| Crystal | Symmetry | Functional | Remark | Result |
|---|---|---|---|---|
| Mn$_2$Fe$_2$PdPt | #10 | r2SCAN | not the ground state; doubtful: two programs disagree under PBEsol | volumetric mass density 10.24 g/cm3; mean distance to the closest neighbouring atom 2.611 Å; β (conventional cell) 90.93 deg |
| KMg$_2$BO$_3$Br$_2$ | #155 | r2SCAN | - | volumetric mass density 2.443 g/cm3; mean distance to the closest neighbouring atom 1.969 Å; lattice parameter a 4.957 Å; lattice constant c 29.35 Å; average distance between Mg and its 3 nearest neighbours 1.949 Å |